Calculated properties

W in place of one Ru atom 4.2 Å below the Ru(0001) surface by r2SCAN+rVV10 on rescaled rev-vdW-DF2 geometries (remark: the same calculation in rev-vdW-DF2 missed its lab check on pure metals) -> E_f(W_Ru) with respect to solid W and Ru -0.15 eV
one Cu atom filling a single Al vacancy 4.4 Å beneath the Al/Ir-terminated (110) facet of IrAl by rev-vdW-DF2 (remark: this method missed its lab check on pure metals) -> E_f(Cu_Al) with respect to solid Cu and Al 2.03 eV
one Hf dopant at a first-layer Rh lattice site of the Rh(110) slab by BEEF-vdW on rescaled rev-vdW-DF2 geometries (remark: the same calculation in rev-vdW-DF2 missed its lab check on pure metals) -> E_f(Hf_Rh) with respect to solid Hf and Rh -2.54 eV, E_seg (vs. equivalent site 5.2 Å deep, negative when this site is preferred) 0.02 eV
ferromagnetic Ni(100) with one Ni atom at a depth of 5.2 Å replaced by S by rev-vdW-DF2 (remark: this method missed its lab check on pure metals) -> E_sub (S vs. H2S(g) − H2(g), Ni vs. FM solid Ni) 0.25 eV